TiN(111) with a complete O monolayer at the would-be N positions and 1/3 ML of H bound to O, C atom (in a molecule with no bond to the surface; bonded to 3 H and N; one of 3 alike) of intact adsorbed NMe3, adsorbed at an areal density of 1.08/nm² by PBEsol ΔSCF on r2SCAN+rVV10 geometries (remark: not checked against measurements; an idealized termination; the hole is probably overscreened in this small cell; a charge-transfer final state, so the main line may lie higher) -> core-level C 1s binding-energy shift (relative to C bonded to 3 H and N in gaseous NMe3, after adding the adsorbate-free surface's work function) -0.24 eV
amorphous indium gallium oxide with an atomic In:Ga ratio of 3:1, O atom (bonded to 2 In and 1 Ga; 3.20 Å from the defect) at an O vacancy (charge +2; the missing O was bonded to 3 In; nearest metals In at 2.3 Å, In at 2.4 Å, In at 2.5 Å, In at 2.8 Å and Ga at 3.7 Å) by r2SCAN meta-GGA (remark: such values missed their lab check; a learned potential made the glass) -> quadrupole coupling C_Q of ¹⁷O 5.08 MHz, field-gradient asymmetry η 0.38
otherwise H-terminated Ge(001)-2×1 with −3.0% in-plane strain, reaction B2H6(g) → BH3* + BH3(g) (dissociative adsorption) at the two atoms of one dimer (bare Ge and bare Ge), 2.41 nm² slab cell by r2SCAN+rVV10 -> zero-point correction to the adsorption energy before reaction 0.02 eV, zero-point correction to the reaction energy (from the separated reactants to the separated products) -0.19 eV
alpha-quartz SiO2 (P3221), C on O's site next to Ga on Si's site, charge -1, spin 1, about C1 symmetry, nucleus: O with 2 Si at 1.60 to 1.63 Å, 2.79 Å from the atom with the most spin by PBEsol on HSE06 geometries -> isotropic ¹⁷O hyperfine coupling a -6.40 MHz, axial ¹⁷O hyperfine coupling b (A∥ = a + 2b) -2.06 MHz, quadrupole coupling eQVzz/h of ¹⁷O -4.57 MHz, net spin on the atom (in its Voronoi cell) 0.032 electrons
gas-phase ion-pair formation e⁻ + SeMeBr → SeMe⁺ + Br⁻ + e⁻ by ωB97M-V//ωB97X-D3(BJ) (remark: not checked against measurements) -> thermochemical threshold energy at 0 K 7.70 eV
gaseous GaO, name: gallium monoxide by ωB97M-V//ωB97X-D3(BJ) (remark: not checked against measurements) -> vertical ionization energy 10.05 eV, adiabatic ionization energy 9.80 eV, vertical electron affinity 2.52 eV, anion vertical detachment energy 2.52 eV
gas-phase dissociation Ru(CO)(PMe3) → Ru(PMe3) + CO by PBE0-D3(BJ)//ωB97X-D3(BJ) (remark: not checked against measurements; a ground state's spin is unsure) -> bond dissociation energy at 0 K 2.44 eV
S solute atom at the Σ3 (112) symmetric tilt grain boundary about [11̄0] in fcc Ir, one solute per 0.72 nm² of boundary area by r2SCAN meta-GGA (remark: only its sign was checked against measurements) -> Rice-Wang change in the work of separation per solute atom (negative if embrittling) (solute at its most stable site on either fracture surface) -3.94 eV, change in the work of separation per area (solute at its most stable site on either fracture surface) -0.87 J/m²